Computed values

a-InGaO (In:Ga = 1:5), O atom (bonded to 3 Ga; 2.73 Å from the defect) at interstitial H (charge +1; as a hydroxyl; nearest metals Ga at 2.3 Å, Ga at 2.6 Å, Ga at 2.6 Å, Ga at 2.7 Å and Ga at 2.9 Å) | r2SCAN (remark: such values missed their lab check; a learned potential made the glass) | ¹⁷O C_Q: 5.68 MHz | electric-field-gradient (EFG) asymmetry η: 0.28
zinc-blende ZnSe (space group F-43m), interstitial H, with the pure elements as reservoirs | rev-vdW-DF2 with HSE06 band edges (remark: not checked against measurements) | defect formation energy with E_F halfway between the VBM and CBM: 1.31 eV | most stable charge state with the Fermi level at midgap: 1 e
cubic GaAs, Zr_{Ga} defect, 1×10²⁰ cm⁻³ of defects in the +1 charge state, neglecting phonon-carrier scattering | PBEsol (partly with r2SCAN force constants) + T-matrix and Boltzmann transport (remark: the same calculation in r2SCAN missed its lab check on dopants that give free carriers; from a small supercell, whose images affect the defect strongly) | mean phonon-defect scattering rate τ⁻¹ at 0.5 THz from the mass perturbation V_M alone: 0.0013 ns⁻¹ | mean phonon-defect scattering rate τ⁻¹ at 1 THz from the mass perturbation V_M alone: 0.030 ns⁻¹ | mean phonon-defect scattering rate τ⁻¹ at 1.5 THz from the mass perturbation V_M alone: 0.36 ns⁻¹ | mean phonon-defect scattering rate τ⁻¹ at 2 THz from the mass perturbation V_M alone: 3.1 ns⁻¹ | mean phonon-defect scattering rate τ⁻¹ at 3 THz from the mass perturbation V_M alone: 3.0 ns⁻¹ | mean phonon-defect scattering rate τ⁻¹ at 4 THz from the mass perturbation V_M alone: 0.69 ns⁻¹
InGaZnO4 (space group #10), Li_{Zn} defect, Ga and Zn ordered in rows, charge +1, spin 1, about C1 symmetry, nucleus: Ga with 5 O at 1.87 to 2.13 Å, 1.91 Å from the atom with the most spin | HSE06 | ⁶⁹Ga nuclear quadrupole coupling eQV_zz/h: -14.9 MHz | EFG asymmetry (V_xx − V_yy)/V_zz: 0.81 | atomic spin population (Voronoi partitioning): -0.011 electrons | net s-electron spin within the atom's projector augmented-wave sphere: -0.005 electrons | net p-electron spin within the atom's projector augmented-wave sphere: -0.010 electrons
4H-SiC, Br_{C} defect, 4H phase, 1×10²⁰ cm⁻³ defects on C h sites, charge state +3, without free-carrier scattering, orientationally averaged | PBEsol (partly with r2SCAN force constants) + T-matrix and Boltzmann transport (remark: the same calculation in r2SCAN missed its lab check on dopants that give free carriers; the defect's scattering is probably a little low; from a small supercell, whose images affect the defect strongly) | phonon thermal conductivity k_ph at 300 K for a Casimir length of 20 nm: 23.4 W/m-K | phonon thermal conductivity k_ph at 300 K for a Casimir length of 100 nm: 46.4 W/m-K | phonon thermal conductivity k_ph at 300 K for a Casimir length of 1000 nm: 75.4 W/m-K
a Si dangling bond (backed by three C) near the interface of Al2O3 on 4H-SiC(0001), 0.8 Å into the 4H-SiC from interface 1, the Si face, (0001), of 4H-SiC against Al2O3, total charge +1, reaction: Si-H + H in a bond of the channel → bare Si + H2 | HISS (remark: one path at one site in one model; an end point may not be fully relaxed; more than one step, with one saddle converged; the same calculation in HSE06 missed its lab check) | energy of the transition state relative to the neutral dangling bond alone, H2 in the gas and a hole at the valence edge of 4H-SiC: -1.57 eV
bare W(110), surface W atom (bonded to 14 W; 2.2 Å below the surface's top heavy atom; one of 16 alike) | PBEsol ΔSCF on r2SCAN+rVV10 geometries (remark: its lab check passed, but had no case like this) | Fermi-referenced W 4f7/2 XPS binding energy calibrated to a single measured peak: 31.41 eV | binding energy offset of the tungsten 4f7/2 photoemission peak from the substrate's own peak: 0.02 eV
orthorhombic YF3 (space group Pnma), Sn on Y's site | r2SCAN with HSE06 band edges (remark: this method missed its lab check) | most positive thermodynamically stable charge state: 1 e
isolated system of one neutral hydrogen atom and one neutral gold atom, lowest-energy state found, with respect to the isolated atoms | scalar-relativistic CCSD(T) (remark: not checked against measurements) | potential energy of interaction with the atoms 0.7 Å apart: 38.60 eV | potential energy of interaction with the atoms 0.8 Å apart: 20.65 eV | potential energy of interaction with the atoms 0.9 Å apart: 10.30 eV | potential energy of interaction with the atoms 1 Å apart: 4.200 eV | potential energy of interaction with the atoms 1.1 Å apart: 0.612 eV | potential energy of interaction with the atoms 1.2 Å apart: -1.452 eV
CHOH* → CH* + OH* over the Si-terminated (011) facet of RhSi (MnP-type structure, b < a < c) | rev-vdW-DF2 (remark: this method missed its lab check) | reaction barrier measured from the adsorbed reactant: 0.51 eV
a-Si3N4 surface bearing 4.3 NH2 groups and 4.3 NH groups per nm², reaction MoF6 → MoF5* + F* (opening one of the surface's Si-N bonds), 1.16 nm² slab cell, gas phase at 10 Pa | transition-state theory on optB88-vdW//r2SCAN+rVV10 (remark: r2SCAN+rVV10 missed its lab check on sticking probabilities; its edge-sharing tetrahedra may be unusually reactive; one patch of a glass that a learned potential made; the slab has a lower form; with estimated vibrations) | Arrhenius activation energy E_a with the adsorbed state as initial state, T = 250 °C: 0.51 eV | log10 of the first-order rate constant for reaction of the adsorbed species, in s⁻¹, at 250 °C: 8.1 | log10 of the reverse rate constant in s⁻¹ at 250 °C: 0.5 | base-10 logarithm of the per-site forward rate in s⁻¹ at 250 °C, assuming no reverse reaction: 4.0
O vacancy with added 2 H near the interface of orthorhombic Hf0.5Zr0.5O2(100) on amorphous SiO2, 0.7 Å deep in the o-phase Hf0.5Zr0.5O2, relative to interface 1 | HSE06 (remark: one site in one model; the passivant doesn't stay bonded at the defect; its depth differs with its charge; this method missed its lab check) | Fermi-contact term A_iso for Zr-91, atom of highest spin density, q = +3: -194.4 MHz
Si(100)-2×1 fully covered by Cl-Si-Si-Cl dimers, one impact of a neutral 50 eV Ar atom, incident along the normal, aimed at a point 0.1 Å from the highest atom, which is Cl, on a line that passes 0.10 Å from Cl 1.9 Å above the top and 0.67 Å from Si at the top, slab at 0 K | PBEsol on r2SCAN geometries (remark: not checked against measurements; one trajectory, not a mean) | net impact-induced energy change after slab relaxation, counting departed species at rest and taking the unimpacted slab plus free projectile as zero: 7.90 eV
bare Rh(111) surface, S atom (in OS; bonded to O, and to 3 Rh of the surface) of reacted SOCl2 (split into OS (on Rh) and 2 × Cl (on Rh)), adsorbed at a surface density of 1.01 × 10¹⁴ per cm² | r2SCAN ΔSCF on r2SCAN+rVV10 geometries (remark: not checked against measurements; other products may be lower) | E_B(S 2p3/2) + φ(adsorbate-free surface) − E_B(S 2p3/2 of gaseous SOCl2, site bonded to O and 2 Cl): -5.33 eV | initial-state part of the S 2p3/2 shift (relative to S bonded to O and 2 Cl in gaseous SOCl2, after adding the adsorbate-free surface's work function): -1.61 eV | final-state (screening) part of the S 2p3/2 shift (relative to S bonded to O and 2 Cl in gaseous SOCl2, after adding the adsorbate-free surface's work function): -3.72 eV
unsupported 6-cation-layer Hf0.5Zr0.5O2 (001) slab cleaved from the monoclinic P21/c phase, Hf planes alternating with Zr planes, HCl coverage: 1 per 27 Å² cell on each face | one-shot HSE06 on r2SCAN+rVV10 orbitals and geometries (remark: not checked against measurements; sensitive to the arrangement of H; the k-mesh can miss a band edge) | ionization energy of the surface with the higher vacuum level: 8.40 eV | E_vac − E_VBM at the surface with the lower E_vac: 7.73 eV | higher-vacuum-level-side electron affinity: 3.27 eV | electron affinity (EA) on the lower-vacuum-level side: 2.60 eV | calculated band gap (counting any surface states): 5.13 eV
vapor-phase InH3(NH3) splitting into neutral InH3 and NH3 fragments | ωB97M-V//ωB97X-D3(BJ) (remark: not checked against measurements) | D_0: 0.71 eV